Simulation summary

bare (110) face of In0.5Ga0.5As, surface Ga atom (bonded to 3 As, and to As of the adsorbate; 0.6 Å below the adsorbate-free surface's top heavy atom) beside intact adsorbed AsH3, surface coverage 0.69 nm⁻² by r2SCAN+rVV10 (remark: the alloy is an ordered stand-in) -> shortest Ga-As bond distance 2.45 angstrom, largest bond length d(Ga–As) 2.46 angstrom, d(Ga–As_ads) 2.64 angstrom